Computed values

[r²SCAN] defect chalcopyrite HgIn2Te4 (space group I-4): formation energy = -0.41 eV per atom